{"compound": "InGa7As8", "space_group": "P1, No. 1", "system": "carbon at the arsenic position (site 5 of 8), sublattice concentration 1/16", "method": "PBEsol", "calculated E_LUMO − E_HOMO [eV]": 0.000}